Cs2NiF5 (space group P4/mmm), ε = -3.6% along [001], all other strain components zero by PET-OMat-S (machine-learned potential) → highest zone-center phonon frequency of the computed cell 542.9 cm⁻¹
GaCl2Br (space group C2/m), under 3 GPa by r2SCAN+D3(BJ) → a-axis lattice constant 11.27 Å, b 6.511 Å, cell length c 6.769 Å, mass density 3.583 g/cc, mean NN distance 2.186 Å, minimum first-shell distance around Br 2.256 Å
Zr2MoAu (space group Fm-3m) by DFT (PBEsol) → atomic volume 18.5 Å3/atom
Pb2SnS2Te (space group P-3m1), under 4 GPa by r2SCAN-L → calculated electronic band gap 0.21 eV